Computed values

r2SCAN gives an O atom (neighbours Zn at 1.88 Å (which has 3 O), Zn at 1.95 Å (4 O), In at 2.10 Å (3 O); 4.09 Å from the defect) at an O vacancy holding one H (charge 0; as H on metal; the missing O was bonded to 2 In and 1 Zn; nearest metals In at 2.1 Å, Zn at 2.2 Å, In at 2.4 Å, Ga at 3.1 Å and Ga at 3.8 Å) in low-density amorphous InGaZnO4 (4.75 g/cm³) (remark: a learned potential made the glass; it may ionize in a larger cell; this form is never the stable one in HSE06) a net s spin on the atom (in its PAW sphere) of 0.011 electrons and a net p spin on the atom (in its PAW sphere) of 0.070 electrons.